PbSnZn2Mg2O8 [C2/m] (at the lattice parameters of Mg2Zn2SnGeO8) was studied in HSE06, where its computed band gap equals 3.30 eV.

Within TASK, AlIn4Sb3P2 [Cm] (under biaxial strain of +0.5% in the (001) plane) is found to have a computed band gap of 0.95 eV.

AlAg4Y [F-43m] (at the lattice parameters of YAg4In) was studied in HSE06, where its computed band gap equals 0.00 eV.

Within DD-r2SCANH, NS2O [P-1] (external pressure of 2 GPa) is found to have a computed band gap of 3.44 eV.

Within HSE06, Fe3MnB2 [Fmm2] is found to have a computed band gap of 0.00 eV.

Within HSEsol, GaInSSe [R3m] is found to have a computed band gap of 1.40 eV.

Within WC, NaRbPH [P3m1] is found to have a computed band gap of 1.13 eV.

InScYN3 [P3m1] (under biaxial strain of -1.5% in the (10-10) plane) was studied in LAK, where its computed band gap equals 1.73 eV.

GaAl4N3O3 [Pmm2] was studied in HSE06, where its computed band gap equals 4.64 eV.

Within optB88-vdW, Si5C3Ge2 [I-4m2] (+1.6% biaxial strain in (001), no Poisson relaxation) is found to have a computed band gap of 0.00 eV.

Measurements on unstrained Cu2BaGeSe4 (trigonal, P31) find a band gap of 1.88 eV (single crystal). Within HSE06, Cu2BaGeSe4 [I222] (+1.5% biaxial strain in (001), no Poisson relaxation) is found to have a computed band gap of 1.37 eV.

Y4MgSe7 [Cm] was studied in GW (G0W0 from PBEsol), where its computed band gap equals 1.43 eV.

ordered AlP0.2Sb0.8 [I-4] was studied in HSE06, where its computed band gap equals 1.79 eV.

Within HSE06, Sc2PBi [P63/mmc] (+1.5% biaxial strain in the (11-20) plane) is found to have a computed band gap of 0.00 eV.

GaNaGe [P63/mmc] was studied in r2SCAN0, where its computed band gap equals 1.44 eV.

Cs2OsO2F4 [C2/m] was studied in HSE06, where its computed band gap equals 3.24 eV.

ordered Mg0.5Zn0.5S [Pna21] (under biaxial strain of +0.5% in the (001) plane) was studied in HISS, where its computed band gap equals 4.53 eV.

Within MS-B86bl, Mg5SrTe6 [C2/m] is found to have a computed band gap of 1.29 eV.

Zn2BeSeTe2 [P3m1] was studied in optB88-vdW, where its computed band gap equals 0.76 eV.

Ag5Hf [P4/mmm] (under biaxial strain of -1% in the (001) plane) was studied in HSEsol, where its computed band gap equals 0.00 eV.

InIr2Ti [I4/mmm] was studied in HISS, where its computed band gap equals 0.00 eV.

AlNb2W [P4/mmm] was studied in HSE06, where its computed band gap equals 0.00 eV.

PtPdRb4H4 [Cmmm] was studied in HSE06, where its computed band gap equals 1.78 eV.

Within r2SCAN, MoW2TaP4 [Amm2] is found to have a computed band gap of 0.00 eV.